Simulation summary

We ran vdW-DF3-opt1 on NiCuAl (space group Cmcm, #63) and found that its volume per atom is 11.7 Å³ per atom.
We ran SevenNet-l3i5 (machine-learned potential) on KCuS (space group Cmcm) and found that its lowest q = 0 optical phonon frequency ν_opt (minus sign if imaginary) is 59.36 cm⁻¹.
We ran PET-OMAD-S+D3(BJ) (machine-learned potential) on CdZn4SSe4 (space group I-4m2, #119) (remark: without LO-TO splitting) and found that its ω_max(Γ) is 303 cm⁻¹.
We ran r2SCAN on Sc2ZnSnO6 (space group R3, #146) (uniaxially strained by +2% along [0001]) and found that its strain energy is 2.730 meV per atom and its axial stress under uniaxial loading (tensile positive) is 3.793 GPa.
When Pt3IrSi2 (space group Cm) is calculated with HSE06, the density of states within about 0.2 eV of the Fermi energy is 0.134 states/eV per atom.
When GaAlTe3 (space group Cmc2_1, #36) is calculated with r2SCAN+D3(BJ), the theoretical density is 5.443 g/cm³, the avg. NN distance rNN is 2.631 Å, the cell parameter a is 4.103 Å, the b is 21.21 Å, the c is 6.724 Å and the Te–neighbour distance averaged over the 3 closest atoms is 2.722 Å.
We ran SCAN on Na2HgBr2Cl2 (space group Cmmm, #65) and found that its ΔHf is -1.43 eV/atom.
We ran r2SCAN on Cu2CdSiSe2Te2 (space group C2, #5) and found that its hole effective mass mh* harmonically averaged over directions is 0.227 m₀, its Voigt–Reuss–Hill shear modulus is 24.83 GPa, its Young's modulus (Voigt–Reuss–Hill average) is 65.41 GPa, its VRH Poisson's ratio is 0.317 and its longitudinal sound speed in the polycrystalline material is 4.058 km/s.
We ran r2SCAN on CdSnSb2 (space group I-42d) and found that its B0 is 43 GPa.
When MgLa2Zn (space group Fm-3m, #225) is calculated with WC, the lowest q = 0 optical phonon frequency ν_opt (minus sign if imaginary) is 81.10 cm⁻¹.
When Fe4Ga4SiGe (space group C2/m, #12) is calculated with SevenNet-0 (machine-learned potential) (remark: not the ground state), the volume per atom is 13.8 Å³ per atom.
When MnHfSb2 (space group P-3m1, #164) is calculated with PBEsol+SOC, the magnetization M is 0.97 μB per atom.
When Pt3SeS5 (space group R3) is calculated with rVV10, the lowest q = 0 optical phonon frequency ν_opt (minus sign if imaginary) is 108.5 cm⁻¹.
We ran PBEsol on PbHfO3 (space group R-3, #148) and found that its lowest q = 0 optical phonon frequency ν_opt (minus sign if imaginary) is 84.86 cm⁻¹.
When Co2AlSi2 (space group P-3m1, #164) (under biaxial strain of +3% in the (0001) plane) is calculated with HSE06, the density of states within about 0.2 eV of the Fermi energy is 0.248 states/eV per atom, the strain energy is 23.82 meV per atom and the half-trace of the in-plane stress tensor (compression negative) is 10.14 GPa.
We ran N12 on AuBiS2 (space group R-3m, #166) (under biaxial strain of -1.5% in the (0001) plane) and found that its lowest q = 0 optical phonon frequency ν_opt (minus sign if imaginary) is 40.68 cm⁻¹, its mean high-frequency relative permittivity is 8.889 and its long-wavelength refractive index n∞ averaged over polarisation directions is 2.981.
When RbCuSe (space group I4/mmm, #139) is calculated with PBEsol, the volume per atom is 35.5 Å³ per atom.
When NaBaScWO6 (space group F-43m, #216) is calculated with r2SCAN, the volume per atom is 13.1 Å³ per atom.
When Al4TiGeO10 (space group Amm2, #38) is calculated with BEEF-vdW, the ΔHf is -2.78 eV/atom.
When ScZrAl4 (space group F-43m) is calculated with MACE-MPA-0 (machine-learned potential), the ΔHf is -0.51 eV/atom.
When ScWV4 (space group F-43m) is calculated with PET-OMAD-S (machine-learned potential), the volume per atom is 14.5 Å³ per atom.
When L10 IrMn (uniaxially strained by +2.25% along [001]) is calculated with PBEsol, the calculated band gap is 0.00 eV.
We ran r2SCAN+D3(BJ) on delta-GaSe (under uniaxial strain of +2% in the [1-100] direction, other dimensions fixed) and found that its strain energy is 3.077 meV per atom and its axial stress under uniaxial loading (tensile positive) is 1.978 GPa.
We ran r2SCAN on Cu5Ge (space group Cmmm) and found that its theoretical density is 8.977 g/cm³, its avg. NN distance rNN is 2.538 Å, its cell parameter a is 3.671 Å, its b is 10.72 Å, its c is 3.669 Å and its avg. NN distance at the Ge site (12 neighbors) is 2.580 Å.
When CaLa2VO6 (space group R-3, #148) is calculated with HSE06+BSE (remark: doubtful), the exciton binding energy (lowest direct state) is 1.996 eV and the optical gap (lowest bright exciton) is 2.497 eV.
As measured, MnAu4 (I4/m) has an ordered moment of 4.15 μB (for Mn). We ran PBEsol+SOC on MnAu4 (space group I4/m, #87) and found that its density of states within about 0.2 eV of the Fermi energy is 0.325 states/eV per atom, its largest local magnetic moment (spin contribution) is 3.918 μB and its magnitude of the largest atomic orbital magnetic moment is 0.010 μB.
When Ag3Sb11 (space group Cm, #8) is calculated with PBEsol (remark: without LO-TO splitting), the ω_max(Γ) is 187 cm⁻¹.
When NaF (villiaumite, Fm-3m) is measured, the density is 2.8 g/cm³. We ran r2SCAN+rVV10 on NaF (space group I4/mmm, #139) and found that its theoretical density is 2.204 g/cm³ and its cell parameter a is 3.162 Å.
When Rb2CsTcO4 (space group I-4, #82) is calculated with LDA (remark: doubtful), the hole effective mass mh* harmonically averaged over directions is 4.708 m₀.
We ran HSE03 on K3ZnF6 (space group P-1) (+3% biaxial strain in the (001) plane) (remark: doubtful: a missing or small moment may come from starting with too little spin, or none) and found that its density of states within about 0.2 eV of the Fermi energy is 0.647 states/eV per atom.
We ran PET-OMat-S (machine-learned potential) on Mg2ZnCdIn2 (space group P-4m2) (remark: doubtful: the cell and its end members may not have kept one structure) and found that its enthalpy of mixing ΔH_mix from the F-43m end members MgZnIn and MgCdIn is 2.059 meV per atom.
We ran HSE06 on FeAs2 (space group Pnnm, #58) (at 4 GPa) (remark: doubtful: the k-points may have missed a band edge, or a crossing of bands) and found that its calculated min. direct gap is 1.785 eV.